{"formula": "CaZn11", "sg": "I41/amd", "case": "elements: metals", "xc": "DFT-PBEsol", "lowest antisite pair formation energy [eV]": 3.16}
{"formula": "Co7Ir3", "sg": "Amm2", "xc": "DFT-r2SCAN", "lowest antisite pair formation energy [eV]": -0.13}